Calculations on the reactant complex (RC) of the protolysis Al(CH$_{3}$)F$_{2}$(g) + HF(g) → AlF$_{3}$(g) + CH$_{4}$(g) (singlet state) with ωB97X-D3(BJ) yield an Al-C internuclear distance for the bond broken in going from reactants to products of 1.93 Å, a Mayer bond order of the Al–C bond broken in the reaction of 1.12, a H-F internuclear distance for the bond broken in going from reactants to products of 0.95 Å, a Mayer bond order of the H–F bond broken in the reaction of 0.87, a d(Al–F) for the bond formed by the reaction of 2.05 Å and a bond order (Mayer) of the Al–F bond formed on going from reactants to products of 0.35.

Calculations on polar orthorhombic Hf$_{0.5}$Zr$_{0.5}$O$_{2}$ (space group Pca2_1) with 3.12% of the cations replaced by Ga and 3.12% by P (no applied stress, one SQS realization with cell contents Hf$_{15}$Zr$_{15}$GaPO$_{64}$) with HSE06 on r2SCAN+rVV10 geometries (remark: not checked against measurements) yield a calculated bandgap (counting any defect levels) of 5.53 eV.

Calculations on Si,C-codoped wurtzite Al$_{0.67}$Sc$_{0.33}$N with 4.17% of the cation sites occupied by Si and 4.17% of the anion sites by C (fully relaxed, one Al$_{30}$Sc$_{16}$Si$_{2}$C$_{2}$N$_{46}$ SQS, uniform switching through the layered hexagonal (P6_3/mmc) structure) with r2SCAN+rVV10 yield a cell volume per cation at the saddle point of 21.87 Å^3, a c/a ratio at the transition state of 1.270 and a calculated bandgap (at the transition state) of 1.38 eV.

With DFT-r2SCAN, we obtain for an O atom (bonded to 3 Ga; 2.76 Å from the defect) at interstitial H (charge -1; as H on metal; nearest metals Ga at 1.6 Å, Ga at 1.9 Å, Ga at 2.9 Å, Ga at 3.0 Å and Ga at 3.4 Å) in am-Ga$_{2}$O$_{3}$ (remark: such values missed their lab check; a learned potential made the glass; usually not the lowest form at this charge; includes a lasting rearrangement of the glass) an electric quadrupole coupling constant C_Q of the O-17 nucleus of 3.79 MHz and an electric field gradient asymmetry parameter of 0.69.

With transition-state theory on HSE06-D3(BJ)//r2SCAN+rVV10, we obtain for the etch step (*CH2)SiF2(CH3) + HF(g) + H2O(g) → *CH3 + H2O(g) + SiF3(CH3)(g) (HF breaking the last Si-C back bond, with H2O as the proton's relay) on SiO$_{2}$(101) (α-cristobalite) with a surface hydroxyl density of 4.9 nm⁻² in the form of single silanols (surface unit cell of 1.63 nm²) (remark: r2SCAN+rVV10 missed its lab check on barriers) a log10 of the rate coefficient in s⁻¹ for crossing the activation barrier from the adsorbed state, 25 °C of -22.2, a log10 of the rate coefficient in s⁻¹ for crossing the activation barrier from the adsorbed state, 250 °C of -7.6 and a log10 of the rate coefficient in s⁻¹ for crossing the activation barrier from the adsorbed state, 600 °C of 0.2.

Calculations on the reactant complex of the gas-phase oxygen transfer WCp2 + N2O → WOCp2 + N2 (spin multiplicity 3) with ωB97M-V//ωB97X-D3(BJ) (remark: not checked against measurements; strong spin-orbit coupling is left out) yield an enthalpy minus the summed enthalpies of the isolated reactants, all at 298 K of -9.5 kJ mol⁻¹.

Calculations on a P substitutional on N next to a Ca substitutional on Ga (P$_{N}$–Ca$_{Ga}$) in wurtzite gallium mononitride (P6$_{3}$mc, No. 186) (ground-state structure at each charge state q) with DFT-HSE06 (remark: its two charges lie on unlike sites or axes; a charge isn't stable at this strain; not checked against measurements) yield an ε(+1/0) − E$_{VBM}$ at -2% biaxial (001) strain of 1.546 eV and a (+1/0) charge transition level above the VBM at -1% strain under uniaxial stress along [100], most favorable defect orientation of 1.225 eV.

Calculations on a B atom (in B2H4; bonded to 2 H and B, and to 3 Ta of the surface; one of 2 alike) of reacted B2H6 (split into 2 × BH2 (on Ta) and 2 × H (on Ta)) on Ta(110) (clean surface) (coverage = 0.81/nm2) with r2SCAN+rVV10 (remark: other products may be lower) yield a length of the shortest boron–hydrogen bond of 1.20 Å, a length of the longest boron–hydrogen bond of 1.33 Å, a d_B-B of 1.88 Å, a distance from B to the nearest surface Ta atom of 2.28 Å, a d$_{max}$(B–Ta) to the surface of 2.47 Å and a z coordinate relative to the highest non-hydrogen atom of the slab without adsorbate of 1.6 Å.

Calculations on a S substitutional on N next to a B substitutional on Al (S$_{N}$–B$_{Al}$) in wurtzite aluminium nitride (P6$_{3}$mc, No. 186) (charge state +1, Cs symmetry) with DFT-r2SCAN yield an average distance between the defect B atom and 3 neighboring N atoms of 1.606 Å and a total magnetic moment (spin contribution) of 0 μB.

With rev-vdW-DF2, we obtain for an ordered monolayer of the sulfonic acid C18H38O3S (R-SO3H → RSO3* + H*, R = octadecyl, H* on a surface anion) on bare GeO$_{2}$(110) in the rutile structure (areal density 2.8 nm⁻², 1-molecule supercell) (remark: this kind of calculation missed its lab check; sensitive to the slab's thickness) an adlayer thickness from the outermost atom of the uncoated surface to that of the adsorbates, disregarding hydrogen of 13.9 Å.

Calculations on an In atom (bonded to 6 O; 2.77 Å from the defect) at interstitial H (charge +1; as a hydroxyl; nearest metals Zn at 2.3 Å, Zn at 2.4 Å, Zn at 2.5 Å, Zn at 2.6 Å and In at 2.8 Å) in non-crystalline In–Ga–Zn oxide with [In]:[Ga]:[Zn] = 1:3:6 with DFT-r2SCAN (remark: such values missed their lab check, which had only other elements; a learned potential made the glass; includes a lasting rearrangement of the glass) yield a ¹¹⁵In NMR quadrupolar coupling parameter C_Q of 232 MHz and an electric field gradient asymmetry parameter of 0.75.

With r2SCAN on r2SCAN+rVV10 geometries, we obtain for a C atom (in C3H9Si; bonded to 3 H and Si; one of 3 alike) of reacted SiMe3Cl (split into C3H9Si (on O) and Cl (on Al)) on α-Al$_{2}$O$_{3}$ with a hydroxylated (1$\bar{1}$02) facet carrying terminal OH at 4.1 nm⁻² and bridged OH at 4.1 nm⁻² (coverage = 0.82/nm2) (remark: other products may be lower) a ground-state q$_{Bader}$(C) of -0.79 e, a q$_{Bader}$(C) with the core hole (hole charge included) of -1.43 e, a ΔN$_{Bader}$ of the adsorbate (core-hole state minus ground state, overestimates charge transfer) of 0.09 and a difference between the highest and lowest initial-state C 1s shifts of like atoms of 0.17 eV.

Calculations on an O atom (bonded to 2 Ga and 1 Zn; 3.07 Å from the defect) at interstitial H (charge -1; as a hydroxyl; nearest metals Zn at 2.5 Å, Ga at 2.5 Å, Ga at 2.6 Å, Ga at 2.6 Å and Ga at 2.8 Å) in amorphous Ga-Zn-O with Ga:Zn = 5:1 with HSE06 on r2SCAN geometries (remark: such values missed their lab check; a learned potential made the glass; metals trap two of the electrons) yield an electric quadrupole coupling constant C_Q of the O-17 nucleus of 5.15 MHz.

Calculations on polar orthorhombic ZrO$_{2}$ (space group Pca2_1) with 6.25% of the cations replaced by Sr and 12.5% by Nb (no applied stress, one SQS realization with cell contents Zr$_{26}$Nb$_{4}$Sr$_{2}$O$_{64}$) with r2SCAN+rVV10 yield a one third of the trace of the static dielectric tensor at fixed strain of 30.0, a static dielectric tensor component ε$_{11}$ at fixed strain, with 1 along the long axis a of 23.2, a static dielectric tensor component ε$_{22}$ at constant strain of 33.8 and a static k value along the polar c axis at fixed strain of 33.0.

With G0W0@ωB97X-D3(BJ)//ωB97X-D3(BJ), we obtain for gaseous TeCl(NMe2) (name: chloro(dimethylamido)tellurium) (remark: not checked against measurements) an IE of occupied level 8, numbered from the top with degenerate levels merged of 14.3 eV, an IE of occupied level 9, numbered from the top with degenerate levels merged of 15.7 eV, an IE of occupied level 10, numbered from the top with degenerate levels merged of 16.0 eV, an IE of occupied level 11, numbered from the top with degenerate levels merged of 19.0 eV, an IE of occupied level 12, numbered from the top with degenerate levels merged of 21.4 eV and an IE of occupied level 13, numbered from the top with degenerate levels merged of 23.3 eV.

Calculations on an Y substitutional on Zr next to a Ge substitutional on Zr (Y$_{Zr}$–Ge$_{Zr}$) in monoclinic zirconium oxide (P2$_{1}$/c, No. 14) (charge 0, spin 1/2, about C1 symmetry, nucleus: Zr with 7 O at 2.07 to 2.21 Å, 2.18 Å from the atom with the most spin) with DFT-HSE06 (remark: a lower, rearranged state exists) yield a ⁹¹Zr quadrupole coupling constant C$_{Q}$ of -26.3 MHz, an asymmetry parameter η of 0.55, a ∫(ρ↑ − ρ↓) dV over the atom's Voronoi cell of -0.006 electrons, a l = 0 projected spin population in the atom's PAW sphere of -0.001 electrons and a N$_{d}$↑ − N$_{d}$↓ in the atom's PAW sphere of -0.004 electrons.

Calculations on Ag6 cluster adsorbed on clean RuO$_{2}$(110) (unreacted adsorbed state) with RPBE (remark: the same calculation in r2SCAN+rVV10 missed its lab check; the slab's magnetism may be an artefact) yield an E(heaped or upright) − E(flat-lying) of -0.40 eV.

Calculations on a Ga atom (bonded to 5 O; 3.05 Å from the defect) at interstitial H (charge -1; as a hydroxyl; nearest metals Zn at 2.3 Å, In at 2.5 Å, Zn at 2.5 Å, In at 2.7 Å and In at 3.0 Å) in amorphous In-Ga-Zn oxide (In:Ga:Zn = 3:1:1) with DFT-r2SCAN (remark: such values missed their lab check; a learned potential made the glass; metals trap two of the electrons, and in HSE06 such forms are almost never as stable as charge +1) yield a ⁷¹Ga QCC (C_Q) of -28.8 MHz and an electric field gradient asymmetry parameter of 0.31.

With rev-vdW-DF2, we obtain for interstitial W inside the layer in free-standing monolayer WSi2N4 (remark: the same atoms are lower as another defect; such values missed their lab check) a donor level (+/0) above E$_{v}$ of 0.27 eV, a donor level (+/0) below E$_{c}$ of 1.81 eV, a CTL (+1/0) w.r.t. vacuum of -5.08 eV, an acceptor level (0/-) above E$_{v}$ of 1.89 eV, an acceptor level (0/-) below E$_{c}$ of 0.19 eV and a CTL (0/-1) w.r.t. vacuum of -3.45 eV.

Calculations on the gas-phase formation of WBr₄I and AlBrI₂ from WBr₅ and AlI₃ via ligand exchange with CCSD(T)//ωB97X-D3(BJ) (remark: not checked against measurements; strong spin-orbit coupling is left out) yield a ΔH$_{rxn}$ at 298 K of -11.9 kJ mol⁻¹.

Calculations on the reaction Cd* + 2 F* + 2 HI(g) → Cd vacancy + CdI2(g) + 2 HF(g) at a top Cd atom (originally bonded to 7 F) on CdF$_{2}$(111) (surface unit cell of 1.50 nm²) with RPBE//r2SCAN+rVV10 (remark: r2SCAN+rVV10 missed its lab check on which materials etch) yield a ΔE$_{overall}$ per atom removed of 0.09 eV.

With LAK on r2SCAN geometries, we obtain for an O atom (neighbours Ga at 1.80 Å (which has 3 O), Zn at 1.98 Å (5 O), Zn at 1.98 Å (5 O); 2.04 Å from the defect) at an O vacancy with one H 3.6 Å away (charge 0; as H on metal; the missing O was bonded to 2 Ga and 1 Zn; the metals nearest to the vacant site are Ga at 1.6 Å, Ga at 1.8 Å, Zn at 2.1 Å, Ga at 3.2 Å and Ga at 3.3 Å) in amorphous Ga-Zn-O with Ga:Zn = 2:1 (remark: a learned potential made the glass; this form is never the stable one in HSE06) a site-projected s spin magnetisation (PAW sphere) of 0.003 electrons and an atomic p spin population (PAW sphere) of 0.069 electrons.

Calculations on a Cl substitutional on As (Cl$_{As}$) in cubic gallium monoarsenide (total spin moment of 1 μB in the +1 charge state and 0 μB in the 0 charge state) with HISS (remark: one charge is never the lowest (negative U); this method missed its lab check) yield a donor level (+/0) above E$_{v}$ of 1.23 eV and a donor level (+/0) below E$_{c}$ of 0.49 eV.

Calculations on a C atom (bonded to 3 H and C) of intact adsorbed C2H5 on bare Cu(111) (coverage 1.14 per nm²) with r2SCAN on r2SCAN+rVV10 geometries yield a ground-state q$_{Bader}$(C) of 0.01 e, a q$_{Bader}$(C) with the core hole (hole charge included) of -1.10 e and a ΔN$_{Bader}$ of the adsorbate (core-hole state minus ground state, overestimates charge transfer) of 0.44.